Compound & Case & Functional & Remark & Result \\
\hline
α-cristobalite SiO$_2$(101) surface with 4.9 single silanol groups per nm² & C atom (in C6H18Cl2GeSbSi2; bonded to 3 H and Si; one of 6 alike) of the adsorbed product of the step O-GeCl3* + Sb(SiMe3)3 → O-GeCl2(Sb(SiMe3)2)* + SiMe3Cl (earlier: GeCl4 binds at O-H and loses Cl as HCl), coverage 0.61 per nm² & r2SCAN ΔSCF on r2SCAN+rVV10 geometries & not checked against measurements; the product may have lower forms; less sure, as electrons probably drifted into a level that the hole pulls down & core-level C 1s binding-energy shift (relative to C bonded to 3 H and Si in gaseous Sb(SiMe3)3) 0.16 eV; final-state (screening) part of the C 1s shift (relative to C bonded to 3 H and Si in gaseous Sb(SiMe3)3) -0.45 eV \\
m-HfO$_2$ & As$_{\mathrm{O}}$, threefold O site, charge +1, As relaxed off the site, like an interstitial beside a vacancy, no free-carrier scattering, 1e20 defects/cm³, averaged over directions & r2SCAN + T-matrix and Boltzmann transport & this method missed its lab check on dopants that give free carriers; the defect's scattering is probably a little low; the host's anharmonic force constants fit less well than usual & reduction in lattice thermal conductivity at 300 K 29 %; additional thermal resistivity at 300 K 31 m K/kW \\